Calculated properties

At the PET-MAD-S 1.6 (machine-learned potential) level, Ga2AlSbAs2 (P3m1) shows a c44 of 31.50 GPa, a Hill-averaged Poisson ratio of 0.250, a Vickers hardness (empirical model) of 5.251 GPa, a speed of sound (longitudinal, polycrystalline) of 4.641 km/s, a speed of sound (shear waves, polycrystal) of 2.678 km/s and a θ_D from the mean sound velocity of 302.7 K.

According to LDA, face-centered cubic ruthenium has a c44 of 276.4 GPa, a Hill-averaged Poisson ratio of 0.261, a speed of sound (longitudinal, polycrystalline) of 7.131 km/s, a speed of sound (shear waves, polycrystal) of 4.057 km/s and a θ_D from the mean sound velocity of 567.6 K. When Ru (P63/mmc) is measured, the transverse speed of sound is 3668 m/s (polycrystal, 293 K). When Ru (hcp, P63/mmc) is measured, the Poisson's ratio is 0.25 and the longitudinal speed of sound is 6534 m/s. When Ru (hexagonal, P63/mmc) is measured, the Debye temperature is 600 K.

According to PET-OMat-S (machine-learned potential), ordered In0.2Al0.8As0.6Sb0.4 (R3m, no. 160) has a c44 of 27.25 GPa.

According to PET-OMat-S (machine-learned potential), ScTaFe4 (P63mc, no. 186) has a c44 of 56.06 GPa.

According to PET-OMat-S (machine-learned potential), ordered NiSe0.5S0.5 (P-6m2, no. 187) has a c44 of 7.74 GPa and a Hill-averaged Poisson ratio of 0.434.

According to EAM (force field), Fe2Co5Ni3 (P3m1) has a c44 of 53.13 GPa, a Hill-averaged Poisson ratio of 0.340, a speed of sound (longitudinal, polycrystalline) of 5.319 km/s, a speed of sound (shear waves, polycrystal) of 2.618 km/s and a θ_D from the mean sound velocity of 392.1 K.

According to SevenNet-l3i5 (machine-learned potential), InFe3O6 (R3, no. 146) has a c44 of 67.42 GPa, a Hill-averaged Poisson ratio of 0.326, a speed of sound (longitudinal, polycrystalline) of 6.888 km/s, a speed of sound (shear waves, polycrystal) of 3.498 km/s and a θ_D from the mean sound velocity of 521.6 K.

At the GFN1-xTB (tight binding) level, ordered Si0.5Ge0.5 (P3m1, no. 156) shows a c44 of 35.69 GPa, a Hill-averaged Poisson ratio of 0.282, a Vickers hardness (empirical model) of 6.037 GPa, a speed of sound (longitudinal, polycrystalline) of 6.024 km/s, a speed of sound (shear waves, polycrystal) of 3.319 km/s and a θ_D from the mean sound velocity of 387.0 K.